Calculated properties

ZrSnO₄ (space group #65), n-type carriers | HSE06 with spin–orbit coupling | 600 K Seebeck coefficient when doped to 1e+18 carriers per cubic centimeter: -466 μV K⁻¹ | 600 K Seebeck coefficient when doped to 1e+19 carriers per cubic centimeter: -271 μV K⁻¹ | 600 K Seebeck coefficient when doped to 1e+20 carriers per cubic centimeter: -106 μV K⁻¹
dolomite-type barium titanium borate, p-type transport | HSE06 with spin–orbit coupling | 600 K Seebeck coefficient when doped to 1e+18 carriers per cubic centimeter: 720 μV K⁻¹ | 600 K Seebeck coefficient when doped to 1e+19 carriers per cubic centimeter: 522 μV K⁻¹ | 600 K Seebeck coefficient when doped to 1e+20 carriers per cubic centimeter: 325 μV K⁻¹ | 600 K Seebeck coefficient when doped to 1e+21 carriers per cubic centimeter: 139 μV K⁻¹
CoInTeO6 (space group P312), electrons | r²SCAN+U with spin–orbit coupling | 600 K Seebeck coefficient when doped to 1e+18 carriers per cubic centimeter: -443 μV K⁻¹ | 600 K Seebeck coefficient when doped to 1e+19 carriers per cubic centimeter: -250 μV K⁻¹ | 600 K Seebeck coefficient when doped to 1e+20 carriers per cubic centimeter: -92 μV K⁻¹
TlSe-type InGaSe₂, n-type carriers | HSE06 with spin–orbit coupling | 600 K Seebeck coefficient when doped to 1e+18 carriers per cubic centimeter: 8 μV K⁻¹ | 600 K Seebeck coefficient when doped to 1e+19 carriers per cubic centimeter: -75 μV K⁻¹ | 600 K Seebeck coefficient when doped to 1e+20 carriers per cubic centimeter: -102 μV K⁻¹
BaPtTeO₆ (space group #149), n-type carriers | HSE06 with spin–orbit coupling | 600 K Seebeck coefficient when doped to 1e+18 carriers per cubic centimeter: -694 μV K⁻¹ | 600 K Seebeck coefficient when doped to 1e+19 carriers per cubic centimeter: -496 μV K⁻¹ | 600 K Seebeck coefficient when doped to 1e+20 carriers per cubic centimeter: -306 μV K⁻¹ | 600 K Seebeck coefficient when doped to 1e+21 carriers per cubic centimeter: -148 μV K⁻¹
CuAuGa₂S₄ (space group #82), p-type transport | HSE06 with spin–orbit coupling | 600 K Seebeck coefficient when doped to 1e+18 carriers per cubic centimeter: 688 μV K⁻¹ | 600 K Seebeck coefficient when doped to 1e+19 carriers per cubic centimeter: 490 μV K⁻¹ | 600 K Seebeck coefficient when doped to 1e+20 carriers per cubic centimeter: 300 μV K⁻¹ | 600 K Seebeck coefficient when doped to 1e+21 carriers per cubic centimeter: 140 μV K⁻¹
Ca₂Bi₂O₂Se₃ (space group #12), n-type carriers | HSE06 with spin–orbit coupling | 600 K Seebeck coefficient when doped to 1e+18 carriers per cubic centimeter: -651 μV K⁻¹ | 600 K Seebeck coefficient when doped to 1e+19 carriers per cubic centimeter: -454 μV K⁻¹ | 600 K Seebeck coefficient when doped to 1e+20 carriers per cubic centimeter: -264 μV K⁻¹ | 600 K Seebeck coefficient when doped to 1e+21 carriers per cubic centimeter: -102 μV K⁻¹
Y2MgPtO6 (space group P21/c), holes | HSE06 with spin–orbit coupling | 600 K Seebeck coefficient when doped to 1e+18 carriers per cubic centimeter: 705 μV K⁻¹ | 600 K Seebeck coefficient when doped to 1e+19 carriers per cubic centimeter: 507 μV K⁻¹ | 600 K Seebeck coefficient when doped to 1e+20 carriers per cubic centimeter: 312 μV K⁻¹ | 600 K Seebeck coefficient when doped to 1e+21 carriers per cubic centimeter: 140 μV K⁻¹
Sc2SnTe4 (space group C2/m), electrons | HSE06 with spin–orbit coupling | 600 K Seebeck coefficient when doped to 1e+18 carriers per cubic centimeter: -156 μV K⁻¹ | 600 K Seebeck coefficient when doped to 1e+19 carriers per cubic centimeter: -339 μV K⁻¹ | 600 K Seebeck coefficient when doped to 1e+20 carriers per cubic centimeter: -203 μV K⁻¹ | 600 K Seebeck coefficient when doped to 1e+21 carriers per cubic centimeter: -66 μV K⁻¹
LTP (space group #167), p-type transport | r²SCAN with spin–orbit coupling | 600 K Seebeck coefficient when doped to 1e+18 carriers per cubic centimeter: 690 μV K⁻¹ | 600 K Seebeck coefficient when doped to 1e+19 carriers per cubic centimeter: 492 μV K⁻¹ | 600 K Seebeck coefficient when doped to 1e+20 carriers per cubic centimeter: 296 μV K⁻¹ | 600 K Seebeck coefficient when doped to 1e+21 carriers per cubic centimeter: 116 μV K⁻¹
HgZnTe₂ (space group #31), p-type transport | r²SCAN with spin–orbit coupling (remark: The undoped crystal's own electrons and holes change the coefficient by 10 μV/K or more up to 10¹⁸ per cm³ at 600 K and up to 10¹⁹ at 900 K, and the second set's often at heavier doping and lower temperature too. Those values, of which some even have their sign reversed, hang on the gap, and on giving electrons and holes the same relaxation time. r2SCAN usually makes a gap too narrow. HSE06 gives these bands a gap of 0.72 eV) | 600 K Seebeck coefficient when doped to 1e+18 carriers per cubic centimeter: 303 μV K⁻¹ | 600 K Seebeck coefficient when doped to 1e+19 carriers per cubic centimeter: 292 μV K⁻¹ | 600 K Seebeck coefficient when doped to 1e+20 carriers per cubic centimeter: 147 μV K⁻¹ | 600 K Seebeck coefficient when doped to 1e+21 carriers per cubic centimeter: 53 μV K⁻¹
CuAl2AsSe2 (space group I-4m2), holes | HSE06 with spin–orbit coupling | 600 K Seebeck coefficient when doped to 1e+18 carriers per cubic centimeter: 642 μV K⁻¹ | 600 K Seebeck coefficient when doped to 1e+19 carriers per cubic centimeter: 445 μV K⁻¹ | 600 K Seebeck coefficient when doped to 1e+20 carriers per cubic centimeter: 260 μV K⁻¹ | 600 K Seebeck coefficient when doped to 1e+21 carriers per cubic centimeter: 115 μV K⁻¹
Li₂PdO₂ (space group #71), p-type transport | r²SCAN with spin–orbit coupling | 600 K Seebeck coefficient when doped to 1e+18 carriers per cubic centimeter: 820 μV K⁻¹ | 600 K Seebeck coefficient when doped to 1e+19 carriers per cubic centimeter: 621 μV K⁻¹ | 600 K Seebeck coefficient when doped to 1e+20 carriers per cubic centimeter: 423 μV K⁻¹ | 600 K Seebeck coefficient when doped to 1e+21 carriers per cubic centimeter: 230 μV K⁻¹
BaLaCuSeS₂ (space group #63), n-type carriers | r²SCAN with spin–orbit coupling | 600 K Seebeck coefficient when doped to 1e+18 carriers per cubic centimeter: -549 μV K⁻¹ | 600 K Seebeck coefficient when doped to 1e+19 carriers per cubic centimeter: -352 μV K⁻¹ | 600 K Seebeck coefficient when doped to 1e+20 carriers per cubic centimeter: -166 μV K⁻¹ | 600 K Seebeck coefficient when doped to 1e+21 carriers per cubic centimeter: -44 μV K⁻¹
Cs₂SrV₄O₁₂ (space group #123), n-type carriers | HSE06 with spin–orbit coupling | 600 K Seebeck coefficient when doped to 1e+18 carriers per cubic centimeter: -714 μV K⁻¹ | 600 K Seebeck coefficient when doped to 1e+19 carriers per cubic centimeter: -516 μV K⁻¹ | 600 K Seebeck coefficient when doped to 1e+20 carriers per cubic centimeter: -321 μV K⁻¹ | 600 K Seebeck coefficient when doped to 1e+21 carriers per cubic centimeter: -145 μV K⁻¹
IrSbSe4 (space group C2/m), electrons | HSE06 with spin–orbit coupling | 600 K Seebeck coefficient when doped to 1e+18 carriers per cubic centimeter: -725 μV K⁻¹ | 600 K Seebeck coefficient when doped to 1e+19 carriers per cubic centimeter: -527 μV K⁻¹ | 600 K Seebeck coefficient when doped to 1e+20 carriers per cubic centimeter: -332 μV K⁻¹ | 600 K Seebeck coefficient when doped to 1e+21 carriers per cubic centimeter: -148 μV K⁻¹
Ca(PF₆)F (space group #2), n-type carriers | HSE06 with spin–orbit coupling | 600 K Seebeck coefficient when doped to 1e+18 carriers per cubic centimeter: -524 μV K⁻¹ | 600 K Seebeck coefficient when doped to 1e+19 carriers per cubic centimeter: -328 μV K⁻¹ | 600 K Seebeck coefficient when doped to 1e+20 carriers per cubic centimeter: -147 μV K⁻¹
monoclinic arsenic(III) telluride, n-type carriers | r²SCAN with spin–orbit coupling (remark: The undoped crystal's own electrons and holes change the coefficient by 10 μV/K or more up to 10¹⁸ per cm³ at 600 K and up to 10¹⁹ at 900 K, and the second set's often at heavier doping and lower temperature too. Those values hang on the gap, and on giving electrons and holes the same relaxation time. r2SCAN usually makes a gap too narrow. HSE06 gives these bands a gap of 0.58 eV) | 600 K Seebeck coefficient when doped to 1e+18 carriers per cubic centimeter: -297 μV K⁻¹ | 600 K Seebeck coefficient when doped to 1e+19 carriers per cubic centimeter: -334 μV K⁻¹ | 600 K Seebeck coefficient when doped to 1e+20 carriers per cubic centimeter: -176 μV K⁻¹ | 600 K Seebeck coefficient when doped to 1e+21 carriers per cubic centimeter: -71 μV K⁻¹
Ag2HgSnTe2S2 (space group Fmm2), holes | HSE06 with spin–orbit coupling | 600 K Seebeck coefficient when doped to 1e+18 carriers per cubic centimeter: 35 μV K⁻¹ | 600 K Seebeck coefficient when doped to 1e+19 carriers per cubic centimeter: 414 μV K⁻¹ | 600 K Seebeck coefficient when doped to 1e+20 carriers per cubic centimeter: 261 μV K⁻¹ | 600 K Seebeck coefficient when doped to 1e+21 carriers per cubic centimeter: 90 μV K⁻¹
BaGa2O3S (space group Imm2), holes | r²SCAN with spin–orbit coupling (remark: The holes are so heavy that they may hop rather than move in bands, which the calculation assumes) | 600 K Seebeck coefficient when doped to 1e+18 carriers per cubic centimeter: 774 μV K⁻¹ | 600 K Seebeck coefficient when doped to 1e+19 carriers per cubic centimeter: 576 μV K⁻¹ | 600 K Seebeck coefficient when doped to 1e+20 carriers per cubic centimeter: 377 μV K⁻¹ | 600 K Seebeck coefficient when doped to 1e+21 carriers per cubic centimeter: 174 μV K⁻¹
BaAl2O4 (space group P6322), electrons | r²SCAN with spin–orbit coupling | 600 K Seebeck coefficient when doped to 1e+18 carriers per cubic centimeter: -487 μV K⁻¹ | 600 K Seebeck coefficient when doped to 1e+19 carriers per cubic centimeter: -292 μV K⁻¹ | 600 K Seebeck coefficient when doped to 1e+20 carriers per cubic centimeter: -122 μV K⁻¹
Cd₇ZnTe₈ (space group #216), p-type transport | HSE06 with spin–orbit coupling | 600 K Seebeck coefficient when doped to 1e+18 carriers per cubic centimeter: 562 μV K⁻¹ | 600 K Seebeck coefficient when doped to 1e+19 carriers per cubic centimeter: 365 μV K⁻¹ | 600 K Seebeck coefficient when doped to 1e+20 carriers per cubic centimeter: 180 μV K⁻¹ | 600 K Seebeck coefficient when doped to 1e+21 carriers per cubic centimeter: 54 μV K⁻¹
Sr₂GeS₄ (space group #11), p-type transport | r²SCAN with spin–orbit coupling | 600 K Seebeck coefficient when doped to 1e+18 carriers per cubic centimeter: 646 μV K⁻¹ | 600 K Seebeck coefficient when doped to 1e+19 carriers per cubic centimeter: 448 μV K⁻¹ | 600 K Seebeck coefficient when doped to 1e+20 carriers per cubic centimeter: 254 μV K⁻¹ | 600 K Seebeck coefficient when doped to 1e+21 carriers per cubic centimeter: 84 μV K⁻¹
lanthanum orthoarsenate (space group #88), p-type transport | r²SCAN with spin–orbit coupling (remark: The holes are so heavy that they may hop rather than move in bands, which the calculation assumes) | 600 K Seebeck coefficient when doped to 1e+18 carriers per cubic centimeter: 881 μV K⁻¹ | 600 K Seebeck coefficient when doped to 1e+19 carriers per cubic centimeter: 683 μV K⁻¹ | 600 K Seebeck coefficient when doped to 1e+20 carriers per cubic centimeter: 485 μV K⁻¹ | 600 K Seebeck coefficient when doped to 1e+21 carriers per cubic centimeter: 287 μV K⁻¹